Simulation summary

a polycrystalline fcc Ag interconnect line with no liner, trench twice as deep as wide, 295 K, diffuse walls, grains as long as the conductor is wide / r²SCAN + a Boltzmann-Landauer line model (remark: not checked against measurements; some of the line model's inputs missed their lab checks; the comparison may favor copper; the grain boundaries' resistance may not be converged; the grain boundaries' resistance may depend on the cell) / ratio of its resistance to that of a Cu line with a 2 nm liner (10 nm wide trench): 0.448 / ratio of its resistance to that of a Cu line with a 2 nm liner (20 nm wide trench): 0.769 / ratio of its resistance to that of a Cu line with a 2 nm liner (50 nm wide trench): 0.973
a polycrystalline C54 TiSi2 interconnect line with no liner, trench twice as deep as wide, 295 K, diffuse walls, grains as long as the conductor is wide / r²SCAN + a Boltzmann-Landauer line model (remark: not checked against measurements; some of the line model's inputs missed their lab checks; the comparison may favor copper) / ratio of its resistance to that of a Cu line with a 2 nm liner (10 nm wide trench): 1.88 / ratio of its resistance to that of a Cu line with a 2 nm liner (20 nm wide trench): 3.47 / ratio of its resistance to that of a Cu line with a 2 nm liner (50 nm wide trench): 4.98
a polycrystalline MnP-type NiSi interconnect line with a 0.5 nm nonconducting liner, trench twice as deep as wide, 295 K, diffuse walls, grains as long as the conductor is wide / r²SCAN + a Boltzmann-Landauer line model (remark: not checked against measurements; some of the line model's inputs missed their lab checks; the comparison may favor copper; the grain boundaries' resistance may not be converged; the grain boundaries' resistance may depend on the cell) / ratio of its resistance to that of a Cu line with a 2 nm liner (10 nm wide trench): 2.27 / ratio of its resistance to that of a Cu line with a 2 nm liner (20 nm wide trench): 3.60 / ratio of its resistance to that of a Cu line with a 2 nm liner (50 nm wide trench): 4.62
polycrystalline θ-CuAl2 interconnect line with a 0.5 nm nonconducting liner, trench twice as deep as wide, 295 K, diffuse walls, grains as long as the conductor is wide / r²SCAN + a Boltzmann-Landauer line model (remark: not checked against measurements; some of the line model's inputs missed their lab checks; the comparison may favor copper; the grain boundaries' resistance may not be converged) / ratio of its resistance to that of a Cu line with a 2 nm liner (10 nm wide trench): 1.15 / ratio of its resistance to that of a Cu line with a 2 nm liner (20 nm wide trench): 1.89 / ratio of its resistance to that of a Cu line with a 2 nm liner (50 nm wide trench): 2.54
polycrystalline CsCl-type NiAl interconnect line with no liner, trench twice as deep as wide, 295 K, diffuse walls, grains as long as the conductor is wide / r²SCAN + a Boltzmann-Landauer line model (remark: not checked against measurements; some of the line model's inputs missed their lab checks; the comparison may favor copper; the grain boundaries' resistance may not be converged; the grain boundaries' resistance may depend on the cell) / ratio of its resistance to that of a Cu line with a 2 nm liner (10 nm wide trench): 0.876 / ratio of its resistance to that of a Cu line with a 2 nm liner (20 nm wide trench): 1.64 / ratio of its resistance to that of a Cu line with a 2 nm liner (50 nm wide trench): 2.38